Simulation summary

When Ti$_{6}$C$_{2}$O$_{3}$N (C2/m) is calculated with r2SCAN meta-GGA, the width of hyperbolic range is 0.69 eV and the mean interband ε2 from 800 to 2500 nm is 11.
We ran r²SCAN+rVV10 on C$_{10}$H$_{6}$O$_{2}$S$_{2}$ (P2$_{1}$/c) and found that its distance to the next valence band is 0.00 eV.